Computed values

compound & symmetry & experiment & theory & remark & result \\
\hline
zincblende gallium nitride & - & zone-centre TO phonon 558 cm⁻¹ (zincblende, 300 K, Raman scattering) & AM05 & - & long-wavelength transverse optical (TO) phonon frequency 535 cm^-1 \\
B1 lithium chloride & - & zone-centre TO phonon 191 cm⁻¹ (table mostly at 300 K) & PBE0 & - & long-wavelength transverse optical (TO) phonon frequency 177 cm^-1 \\
silicon (Si) & - & zone-centre TO phonon 519 cm⁻¹ (diamond structure, Raman line, low temperature, Raman scattering), zone-centre LO phonon 520 cm⁻¹ (single crystal, wafer substrate, Raman) & LAK & - & long-wavelength transverse optical (TO) phonon frequency 524 cm^-1; longitudinal-optical (LO) phonon frequency at the Brillouin zone center 524 cm^-1 \\
beta-silver molybdate & - & - & r2SCAN & the highest polar mode's & long-wavelength transverse optical (TO) phonon frequency 783 cm^-1 \\
Sc3CrO6 & R-3 & - & r2SCAN & the highest polar mode's & long-wavelength transverse optical (TO) phonon frequency 633 cm^-1 \\
rocksalt potassium bromide & - & zone-centre TO phonon 118 cm⁻¹ (infrared absorption maximum) & rev-vdW-DF2 & - & long-wavelength transverse optical (TO) phonon frequency 119 cm^-1 \\
3C-aluminum nitride & - & zone-centre TO phonon 655 cm⁻¹ (zincblende) & r²SCAN0 & - & long-wavelength transverse optical (TO) phonon frequency 680 cm^-1 \\
B1 rubidium chloride & - & zone-centre TO phonon 116 cm⁻¹ (infrared reflectivity oscillator fit) & RPBE & - & long-wavelength transverse optical (TO) phonon frequency 83.6 cm^-1 \\
rock-salt EuSe & Fm-3m & zone-centre TO phonon 134 cm⁻¹ (cubic, 2 K, IR measurement) & r²SCAN+D4 & - & long-wavelength transverse optical (TO) phonon frequency 137 cm^-1 \\
cubic SrF2 & Fm-3m & zone-centre TO phonon 223 cm⁻¹ (fluorite, 298 K) & BLYP & - & long-wavelength transverse optical (TO) phonon frequency 191 cm^-1 \\
rhombohedral antimony telluride & - & - & RPBE & it relaxed far from the starting structure; the highest polar mode's & long-wavelength transverse optical (TO) phonon frequency 154 cm^-1 \\
cubic potassium tantalate & - & - & revPBE & the highest polar mode's & long-wavelength transverse optical (TO) phonon frequency 487 cm^-1 \\
rock-salt MgS & Fm-3m & zone-centre TO phonon 237 cm⁻¹ (NaCl type) & revTPSS & - & long-wavelength transverse optical (TO) phonon frequency 239 cm^-1 \\
rock-salt YbS & Fm-3m & zone-centre TO phonon 203 cm⁻¹ (77 K, IR) & revTPSS & - & long-wavelength transverse optical (TO) phonon frequency 245 cm^-1 \\
manganosite (manganese(II) oxide) & - & zone-centre TO phonon 268 cm⁻¹ (298 K, infrared absorption) & r²SCAN0 & - & long-wavelength transverse optical (TO) phonon frequency 274 cm^-1 \\
kyawthuite (bismuth antimonate) & - & - & r2SCAN & the highest polar mode's & long-wavelength transverse optical (TO) phonon frequency 707 cm^-1 \\
calcium fluoride (CaF2) & Fm-3m & zone-centre TO phonon 257 cm⁻¹ (infrared-active mode) & MS2 & - & long-wavelength transverse optical (TO) phonon frequency 254 cm^-1 \\
mercury telluride (HgTe) & F-43m & zone-centre TO phonon 116 cm⁻¹ (zincblende, 300 K) & r2SCAN & - & long-wavelength transverse optical (TO) phonon frequency 101 cm^-1 \\
rock-salt CaO & Fm-3m & zone-centre TO phonon 295 cm⁻¹ & r²SCAN+D3 & - & long-wavelength transverse optical (TO) phonon frequency 293 cm^-1 \\
oldhamite (calcium sulfide) & - & zone-centre TO phonon 229 cm⁻¹ & HSE06+D3 & - & long-wavelength transverse optical (TO) phonon frequency 249 cm^-1 \\
tiemannite (mercury selenide) & - & zone-centre TO phonon 130 cm⁻¹ & revPBE+D3 & - & long-wavelength transverse optical (TO) phonon frequency 125 cm^-1 \\
scheelite SrWO4 & I41/a & - & r²SCAN0 & the highest polar mode's & long-wavelength transverse optical (TO) phonon frequency 832 cm^-1 \\
zincblende aluminum phosphide & - & zone-centre TO phonon 54.5 meV (zincblende) & revTPSS & - & long-wavelength transverse optical (TO) phonon frequency 431 cm^-1 \\
NiO & Fm-3m & zone-centre TO phonon 390 cm⁻¹ (rock-salt, far-IR reflectance) & HSEsol & - & long-wavelength transverse optical (TO) phonon frequency 404 cm^-1 \\